1. Fm-3m CaF2(111) on R-3m KLuS2(0001): r2SCAN+rVV10 ideal work of separation (W_sep) 0.265 J m⁻², minimum atom–atom distance between film and substrate 2.84 angstrom, interface dipole 0.627 eV